First-principles data

| Compound | Space group | System | Theory | Remark | Result | expt. |
|---|---|---|---|---|---|---|
| Lu2Se3 | Fddd | - | GGA-PBEsol | - | V/N 26.0 Å³/atom | - |
| Fe2Ir | P-3m1 | double counting: fixed, kelvin: 600 | PBEsol+DMFT at 600 K with a fixed double counting, paramagnetic | - | paramagnetic DMFT band gap 0.0 eV; maximum persistent local moment μ_loc (one Cartesian component, paramagnetic DMFT) 2.5 μ_B; largest unscreened (instantaneous) local moment along one axis within DMFT 2.74 μ_B | - |
| PI3 | P63 | - | optB86b-vdW | - | ρ 4.45 g/cc; energy relative to the most stable decomposition products 20 meV atom⁻¹ | density = 4.18 g/cm³ (hexagonal, X-ray density) |
| CuFeO(AsO4) | C2/c | - | r²SCAN | - | ρ 4.96 g/cc; cohesive energy per atom 4.47 eV/atom | - |
| CoB2 | P6/mmm | - | r²SCAN | - | ρ 6.01 g/cc; energy relative to the most stable decomposition products 275 meV atom⁻¹; cohesive energy per atom 5.62 eV/atom; electronic DOS g(E_F) 0.38 per eV per atom | - |
| NaSrFeIrO6 | P2_1 | - | r2SCAN+U | - | V/N 11.7 Å³/atom | - |
| Y(OH)3·H2O | Pmn21 | - | r2SCAN+rVV10 | - | ρ 3.39 g/cc; energy relative to the most stable decomposition products 15 meV atom⁻¹; cohesive energy per atom 4.55 eV/atom | - |
| Li3AlB2C2 | P3m1 | - | r²SCAN | - | shear modulus 85 GPa; elastic modulus (E) 205 GPa | - |
| Li5Cr3O8 | P4_32_12 | - | r2SCAN+U | the magnetic order is undecided | net magnetization 0.44 μB/atom | - |
| NaSiBO4 | Pca2_1 | - | PBE0 | - | E_g^PBE0 8.36 eV | - |
| trisodium vanadate | R3m | - | r2SCAN+rVV10 | - | net magnetization 0.00 μB/atom | - |
| tin diiodide | Pnma | start: r²SCAN | GW (G0W0@r2SCAN) | - | computed energy band gap 3.14 eV | SnI2 (C2/m): band gap = 2.4 eV |
| CaZnOSe | P6_3mc | - | r²SCAN | - | shear modulus 33 GPa; elastic modulus (E) 86 GPa | - |
| HgSc2Se4 | P-3m1 | - | r2SCAN+rVV10 | - | ρ 5.46 g/cc; energy relative to the most stable decomposition products 91 meV atom⁻¹; cohesive energy per atom 4.25 eV/atom | - |
| K3PdP2I | P2_1/m | gap: HSE06, wavelength: 589, thickness: 500 | r2SCAN+rVV10 with independent particles and HSE06's gap, where absorption reaches 1 per μm | by direct transitions alone, 0.46 eV above the indirect gap | absorption onset (α = 1 μm⁻¹) 2.36 eV | - |
| MnFe2NiB2 | Fmm2 | - | r²SCAN | - | net magnetization 1.31 μB/atom | - |
| LiNdS2 | Pm | - | HSE | 4f levels left out | computed energy band gap 0.86 eV | - |
| YCuAs | Pnma | - | r²SCAN | - | ΔE_f -0.88 eV/atom | - |
| CsYMnTe3 | Cmcm | - | r2SCAN+rVV10 | - | maximum local moment m_max 4.26 μ_B; J_s 0.00 T; min(E_non-FM) − E_FM -59 meV per magnetic atom | - |
| CmPdAl | P-62m | - | r²SCAN | - | V/N 20.4 Å³/atom | - |
| Ti5CuP2 | C2 | - | r²SCAN | - | ρ 5.16 g/cc; cohesive energy per atom 5.00 eV/atom; electronic DOS g(E_F) 0.652 per eV per atom | - |
| MgMn6Ga4Sn2 | P6/mmm | - | r²SCAN | - | ρ 6.70 g/cc; cohesive energy per atom 3.13 eV/atom; electronic DOS g(E_F) 0.407 per eV per atom | - |
| NiRh3Pt | Cm | - | GGA-PBE | - | V/N 13.8 Å³/atom | - |
| calcium nitride chloride | R-3m | - | evGW0 | - | computed energy band gap 4.35 eV | - |
| LiMn2Ge | F-43m | - | GGA-PBE | - | maximum local moment m_max 3.04 μ_B; J_s 0.23 T; modulus of the electron spin polarization P(E_F) 100 % | - |
| Cs2SrGe4 | I-4 | - | r²SCAN | - | ρ 4.00 g/cc; energy relative to the most stable decomposition products 95 meV atom⁻¹; cohesive energy per atom 3.00 eV/atom | - |
| Ti3RhPd2Si3 | Amm2 | - | r²SCAN | - | ΔE_f -0.88 eV/atom | - |
| ScRhB | P-62m | - | GGA-PBE | - | ρ 6.75 g/cc; energy relative to the most stable decomposition products 103 meV atom⁻¹; cohesive energy per atom 6.14 eV/atom; electronic DOS g(E_F) 0.35 per eV per atom | - |
| CsTlSe | C2/m | - | r2SCAN+rVV10 | - | ΔE_f -0.94 eV/atom | - |
| SrCaEuO3 | C2/c | - | r²SCAN | - | maximum local moment m_max 6.63 μ_B; J_s 0.86 T; modulus of the electron spin polarization P(E_F) 94 %; min(E_non-FM) − E_FM 8 meV per magnetic atom | - |
| GeSi2O6 | I-42d | start: r²SCAN | G0W0@r2SCAN | - | lowest direct QP gap from one-shot GW starting from r2SCAN 9.08 eV; G₀W₀/r²SCAN gap difference E_g(direct) − E_g(fundamental) 0.00 eV | - |
| Na2AuAs | Cmcm | - | r2SCAN+rVV10 | - | net magnetization 0.00 μB/atom | - |